At the r2SCAN+rVV10 level, the reaction Ti-O + HF → Ti-F + H-O of one molecule with one Ti-O bond in amorphous TiO2 (at one 1.79 Å bond picked for a low product, with the attacked Ti bonded to 5 O, and the leaving O to 2 Ti at an angle of 138° to the bond, in the product) (remark: a learned potential made the glass; other bonds change too; the attacked bond doesn't fully break) shows a Bader charge on the attacked Ti atom of 2.34 e, an atoms-in-molecules (AIM) net charge of the leaving oxygen of -1.26 e, an AIM charge on the fluorine atom from the reactant molecule of -0.63 e and a partial charge (Bader) on the transferred H of 0.67 e.